First-principles data

## single Cu adatom on Zn-substituted Ru(0001) (Zn in 1/4 of the top layer)
PBEsol results
remark: the same calculation in r2SCAN+rVV10 missed its lab check on metal adatoms; the added element's arrangement is assumed
E_ads (vs. isolated atom, negative = bound): -3.556 eV

## single Cu adatom on Ag-substituted W(110) (Ag in 1/4 of the top layer)
RPBE results
remark: the same calculation in r2SCAN+rVV10 missed its lab check on metal adatoms; the added element's arrangement is assumed
E_ads (vs. isolated atom, negative = bound): -3.166 eV

## one Ir adatom on the Cu(110) surface biaxially compressed by 3%
RPBE results
remark: the same calculation in r2SCAN+rVV10 missed its lab check on metal adatoms; the adatom is metastable, as it's lower once it enters or rearranges the surface; the adatom is partly embedded, or the surface buckles under it
E_ads (vs. isolated atom, negative = bound): -5.007 eV

## single Cu adatom on monolayer h-BN
r²SCAN+rVV10 results
remark: this method missed its lab check on metal adatoms
E_ads (vs. isolated atom, negative = bound): -0.575 eV

## a single Cu adatom on monolayer MoS2 under 3% of biaxial tension
HSE06+D3(BJ)//r²SCAN+rVV10 results
remark: the same calculation in r2SCAN+rVV10 missed its lab check on metal adatoms; the program warned about an electronic state
E_ads (vs. isolated atom, negative = bound): -1.866 eV

## individual O atom on the (110) surface of Ta
RPBE results
remark: not checked against measurements
E_ads (vs. isolated atom, negative = bound): -7.621 eV

## a single Fe adatom on Mo(110)
r²SCAN+rVV10 results
remark: this method missed its lab check on metal adatoms
E_ads (vs. isolated atom, negative = bound): -4.219 eV

## individual S atom on the (111) surface of Pt
r²SCAN+rVV10 results
remark: not checked against measurements; the program warned about an electronic state
E_ads (vs. isolated atom, negative = bound): -5.405 eV

## individual Co adatom on Co(0001) with a 25% monolayer coverage of I
r²SCAN+rVV10 results
remark: this method missed its lab check on metal adatoms; the added element's arrangement is assumed
E_ads (vs. isolated atom, negative = bound): -3.954 eV

## single Ir adatom on the Ir_0.75Pb_0.25 surface alloy on Ir(111) (alloyed in the top layer only)
PBEsol results
remark: the same calculation in r2SCAN+rVV10 missed its lab check on metal adatoms; the adatom is metastable, as it's lower once it enters or rearranges the surface; the added element's arrangement is assumed
E_ads (vs. isolated atom, negative = bound): -6.035 eV

## a single Ni adatom on Ni(111)
r²SCAN+rVV10 results
remark: this method missed its lab check on metal adatoms
E_ads (vs. isolated atom, negative = bound): -3.606 eV

## isolated Pd adatom on the bare GaN(10-10) surface
HSE06+D3(BJ)//r²SCAN+rVV10 results
remark: the same calculation in r2SCAN+rVV10 missed its lab check on metal adatoms
E_ads (vs. isolated atom, negative = bound): -2.517 eV

## single Mo adatom on 1L-MoSe2
HSE06+D3(BJ)//r²SCAN+rVV10 results
remark: the same calculation in r2SCAN+rVV10 missed its lab check on metal adatoms; functionals disagree on its spin
E_ads (vs. isolated atom, negative = bound): -1.256 eV

## isolated Mo adatom on the bare TaC(100) surface
r²SCAN+rVV10 results
remark: this method missed its lab check on metal adatoms
E_ads (vs. isolated atom, negative = bound): -2.941 eV

## single Pd adatom on the Pd(100) surface
r²SCAN+rVV10 results
remark: this method missed its lab check on metal adatoms; the slab's magnetism may be an artefact
E_ads (vs. isolated atom, negative = bound): -3.782 eV

## individual H atom on the (111) surface of Rh
r²SCAN+rVV10 results
remark: not checked against measurements; the slab's magnetism may be an artefact
E_ads (vs. isolated atom, negative = bound): -2.954 eV

## individual Rh atom on the (0001) surface of Ti
PBEsol results
remark: the same calculation in r2SCAN+rVV10 missed its lab check on metal adatoms; the program warned about an electronic state
E_ads (vs. isolated atom, negative = bound): -7.659 eV

## a single C adatom on monolayer WSe2
PBEsol results
remark: not checked against measurements; the adatom is metastable, as it's lower once it enters or rearranges the surface
E_ads (vs. isolated atom, negative = bound): -4.689 eV

## a single Au adatom on TiN(111), with a full layer of O in the places of the next N
RPBE results
remark: the same calculation in r2SCAN+rVV10 missed its lab check on metal adatoms; the adatom is metastable, as it's lower once it enters or rearranges the surface; an idealized termination
E_ads (vs. isolated atom, negative = bound): -0.047 eV

## a single Cu adatom on bare InAs(110)
r²SCAN+rVV10 results
remark: this method missed its lab check on metal adatoms; the adatom is metastable, as it's lower once it enters or rearranges the surface
E_ads (vs. isolated atom, negative = bound): -2.499 eV

## single Mg adatom on bare α-quartz SiO2(0001), closed by siloxane bridges
r²SCAN+rVV10 results
remark: this method missed its lab check on metal adatoms
E_ads (vs. isolated atom, negative = bound): -0.105 eV